YGa3N4 (Pmm2) by PBEsol -> lowest optical phonon at the zone centre (negative if imaginary) 109.1 cm⁻¹, mean electronic relative permittivity 6.763, long-wavelength refractive index (mean over directions) 2.601
tetragonal iron disilicide (P42/mnm) by HSE06 -> lowest optical phonon at the zone centre (negative if imaginary) 150.5 cm⁻¹